Computed values

Formula & Space group & Method & Result & lab value \\
\hline
geikielite (magnesium metatitanate) & R3̄ & PBEsol, with HSE06's band energies & acoustic-phonon share of the inverse hole mobility 1/μh (nearest 5%) 15 %; hole momentum relaxation time 6 fs; c-axis hole mobility (tetragonal, trigonal or hexagonal crystal) 2 cm²/Vs; mobility of holes along the most favourable axis, computed using full matrix elements 3 cm²/Vs; p-type Seebeck coefficient magnitude predicted by that model for 10¹⁸ carriers/cm³ 750 μV/K; HSE06 valence-band density-of-states mass 11.88 m_e & - \\
orthorhombic barium silicide & - & Slack's formula on r2SCAN's elastic constants & Slack-model lattice thermal conductivity κL at room temperature 1.89 W/m-K & thermal conductivity = 1.55 W/(m K) (293 K) \\
Sb4PSe7 & P-3m1 & rev-vdW-DF2 & theoretical density 5.74 g/cm³; formation energy ΔEcp relative to the most competing phases 75 meV atom⁻¹; D(EF) 0.30 per eV per atom & - \\
ScZr₂Bi & Cmcm & r²SCAN & heat of formation -0.46 eV/atom & - \\